Within PBEsol + non-self-consistent spin-orbit coupling on rescaled r2SCAN geometries, a freestanding (111) thin film (t = 2.99 nm) of HfN [Fm-3m] (23-atomic-layer slab, Hf termination on both surfaces, 300 K, current ∥ [10-1]) (remark: not checked against measurements; a slightly lower magnetic state may exist) is found to have a ballistic electrical conductance per unit width with a rigid -0.2 eV shift of the Fermi level of 24.0 G₀/nm, a ballistic electrical conductance per unit width with a rigid -0.1 eV shift of the Fermi level of 24.9 G₀/nm, a ballistic electrical conductance per unit width with a rigid +0.1 eV shift of the Fermi level of 25.5 G₀/nm and a ballistic electrical conductance per unit width with a rigid +0.2 eV shift of the Fermi level of 27.0 G₀/nm.
Within RPBE on rescaled r2SCAN geometries, a free-standing 0.69 nm thick (100) film of NbAs [I41md] (4 atomic layers, with 2.4 N atoms/nm² adsorbed in an ordered layer on the top face, 300 K, current along [010]) (remark: not checked against measurements; functionals differ widely on its moments) is found to have a ballistic conductance per unit width G/W of 2.24 G₀/nm, an area-normalized ballistic conductance of 0.248 ×10¹⁵ S/m², a ratio of ballistic conductance per cross-sectional area to that of the bulk of 4.63, an electrical conductivity normalized to the bulk value for the same constant relaxation time of 1.55, a percentage of ballistic conductance carried by majority-spin electrons of 38 % and a ballistic conductance normalized to the clean-film value in the same crystallographic direction of 0.529.
interstitial H in amorphous Ga-Zn oxide (Ga:Zn = 1:2) (156-atom sample no. 5) was studied in HISS + transition-state theory with r2SCAN prefactors (remark: a learned potential made the glass; the activation energy is too high, to judge by measurements), where its activation energy for defect diffusion (charge +1, 100–400 °C) equals 1.26 eV and its log10 of the pre-exponential factor of the diffusion coefficient in cm²/s, q = +1, from 100 to 400 °C equals -2.5.
extra O atom at an interstitial site near the amorphous Al2O3/amorphous SiO2 interface (0.5 Å into the amorphous Al2O3 from interface 2, bonded to 1 O + 1 Si at charge +1, bonded to 1 Al + 1 Si at charge -2, Fermi level at the VBM of amorphous Al2O3, against O2 molecules) was studied in HSE06 hybrid DFT (remark: one site in one model; the defect moves or rebonds away from this site; not checked against measurements), where its E_form(q = -1) equals 3.08 eV and its E_form(q = -2) equals 5.20 eV.
Substitutional Tc on the Hf site in baddeleyite-type HfO2 (charge -1, spin 1, about C1 symmetry, nucleus: Tc with 6 O at 2.00 to 2.23 Å, part of the defect and with the most spin) was studied in HSE06 hybrid DFT (remark: transition-metal guests' couplings missed their lab check; the orbital term is left out, and may be large), where its ⁹⁹Tc principal hyperfine coupling constant of smallest magnitude equals -199 MHz, its middle-magnitude principal component of the technetium-99 hyperfine interaction equals -385 MHz, its largest-magnitude principal component of the technetium-99 hyperfine interaction equals -474 MHz and its core-electron part of the hyperfine constant A_iso(⁹⁹Tc) equals -78.3 MHz.
H in an interstitial position paired with substitutional C on the O site in HfZrO4 [Pc] (O site, 1 Hf + 2 Zr neighbours at a mean 2.11 Å, net moment 0 μB at charge +1 and 1 μB at charge 0) was studied in r2SCAN meta-GGA (remark: a lower electronic state was found; one charge is never the lowest (negative U); such energies were too low in their lab check), where its vertical optical ionization energy, electron to the conduction band, initial charge state 0 equals 4.34 eV.
Within DD-r2SCAN, B on Si's site next to Si on N's site in β-Si3N4 [P63/m] (on the N site with 3 Si neighbours at a mean 1.74 Å, net spin 1 μB at charge -1 and 0 μB at charge -2, in a metastable form at charge -1) (remark: one charge is never the lowest (negative U); the same atoms are lower as another defect; such values missed their lab check) is found to have a vertical transition energy for radiative electron capture, initial charge state -1 of 1.77 eV, a vertical optical ionization energy, electron to the conduction band, initial charge state -2 of 3.68 eV, a vertical luminescence energy for valence-band hole capture, initial defect charge -2 of 3.27 eV and a vertical absorption energy for exciting a valence band electron to the defect at charge -1 of 5.18 eV.
A surface Si atom (bonded to Si and 2 Ge, and to C of the adsorbate; 1.5 Å below the adsorbate-free surface's top heavy atom) beside reacted AlEt3 (split into C4H11AlO (with OH from the slab, with no bond to the surface) and C2H5 (on Si)) on dimerized (100) face of Si0.5Ge0.5, each dimer carrying OH on its silicon atom and H on its germanium atom, with the OH groups zigzagging from side to side along the row (at a coverage of 0.82/nm²) was studied in HSE06 ΔSCF on r2SCAN+rVV10 geometries (remark: its lab check passed, but had no case like this; one random arrangement of the alloy; other products may be lower), where its Si 2p3/2 core-level binding energy (CLBE, from the surface's pre-adsorption vacuum level, aligned to one measured peak) equals 103.99 eV and its Si 2p3/2 relative binding energy (substrate line set to zero) equals 0.26 eV.
An ordered monolayer of the amine C8H19N (R-NH2 → RNH2*, R = octyl) on bare Cu(110) (4.46 molecules per nm², 2 per cell) was studied in rev-vdW-DF2 (remark: this kind of calculation missed its lab check; such changes were mostly too negative; a thicker slab binds a little more weakly), where its work function difference (coated minus uncoated) equals -2.56 eV.
adsorbed acetic acid on the bare (0001) surface of rhenium (0.95 intact molecules per nm²) was studied in vdW-DF2 (remark: the same calculation in r2SCAN+rVV10 missed its lab check; at best metastable, as a reacted form is lower in r2SCAN+rVV10), where its adsorption energy (negative if bound) equals -0.64 eV.
Within RPBE//r2SCAN+rVV10, the reaction O(surface) + 1/2 S2(g) → S(surface) + 1/2 O2(g) on initially clean monoclinic WO3(001) with 3.7 O atoms per nm² replaced by S (lateral cell area of 1.08 nm²) (remark: not checked against measurements) is found to have an integral reaction energy at this coverage, averaged from zero coverage of 1.80 eV.
Within harmonic transition-state theory on r2SCAN+rVV10//rev-vdW-DF2, H2O2* dissociation to 2 OH* on the Rh(111) surface covered with 3.0 PF3 per nm² (simulation cell of 1.01 nm² in the surface plane) (remark: the same calculation in rev-vdW-DF2 missed its lab check on clean surfaces' barriers; the slab's lower magnetic state isn't used) is found to have a log10 of the forward rate coefficient in s⁻¹ at 200 °C of 11.4, a log10 of the forward rate coefficient in s⁻¹ at 300 °C of 11.5, a log10 of the forward rate coefficient in s⁻¹ at 400 °C of 11.6 and a lg(k_rev/s⁻¹) at 300 °C, site-normalised, unit coverages of -15.3.